rock-salt scandium monoselenide (Fm-3m, #225), isolated Mg solute atom
functional: r2SCAN
remark: it replaces Sc
solution enthalpy at the solid solubility limit: 0.60 eV
solute relaxation volume: 1.0 Å³ per solute atom
strongest solute–vacancy binding energy among neighboring sites: -0.02 eV

wurtsalt ZnZrN2 (P3m1), interstitial N
functional: HSE06
remark: further charges may be stable
(3+/2+) level relative to the valence band maximum: 0.54 eV
(3+/2+) level's depth below the conduction band minimum: 2.67 eV
(2+/1+) level relative to the valence band maximum: 0.79 eV
(2+/1+) level's depth below the conduction band minimum: 2.41 eV
(1+/1-) level relative to the valence band maximum: 1.01 eV
(1+/1-) level's depth below the conduction band minimum: 2.19 eV